First-principles data

tetragonal V2MoPt (No. 123) was studied in DFT (r2SCAN), where its field gradient's asymmetry (V) equals 0.12.